Computed values

With PBEsol, we obtain for H diffusion along the coincidence-site-lattice interface between Ir(111) and O-terminated α-quartz SiO2(0001) (matched at 13:4 surface cells, rotated by 13.9°, SiO2 strained by -0.4% and -0.4%) (remark: the same calculation in r2SCAN missed its lab check; an idealized interface) an energy barrier for interstitial hydrogen migration parallel to [-101] of 0.81 eV and an energy barrier for interstitial hydrogen migration parallel to [1-21] of 0.81 eV.

With RPBE, we obtain for H diffusion along the Σ17 (530)[001] symmetric tilt grain boundary in bcc Mo (remark: the same calculation in r2SCAN missed its lab check) an energy barrier for interstitial hydrogen migration parallel to [001] of 0.28 eV and an energy barrier for interstitial hydrogen migration parallel to [3-50] of 0.68 eV.